Calculated properties

DFT-HSE06 predicts that KBeSb (P-6m2, no. 187) has a calculated lowest direct bandgap of 1.81 eV.
DFT-PBE gives hexagonal perovskite CsVCl3 a crystallographic density Dx of 3.35 g/cm3, an energy relative to the most stable decomposition products of -50 meV per atom and an energy of cohesion of 3.70 eV/atom.
r²SCAN+rVV10 predicts that CsWOF5 (Cm, no. 8) has a crystallographic density Dx of 4.99 g/cm3 and an energy of cohesion of 5.04 eV/atom.
DFT-r2SCAN gives ZrMnSn (P4/nmm) a crystallographic density Dx of 7.17 g/cm3, an energy relative to the most stable decomposition products of 29 meV per atom, an energy of cohesion of 4.46 eV/atom and a DOS at EF of 0.49 per eV per atom.
DFT-HSE06 gives Ca2ZrTe4 (Cmmm, no. 65) a calculated band gap of 0.92 eV.
DFT-PBEsol predicts that CsAgCl2 (Cmcm, no. 63) has a net magnetization of 0.00 μB per atom.
DFT-r2SCAN gives rutile-type PdF2 a maximum altermagnetic spin splitting of 0.32 eV, an average altermagnetic spin splitting of 0.067 eV and an E(lowest non-altermagnetic order) − E(lowest altermagnetic order) of 13.1 meV per magnetic atom.
DFT-HSE06 gives Ba2AuN (R-3m, no. 166) a calculated band gap of 1.02 eV.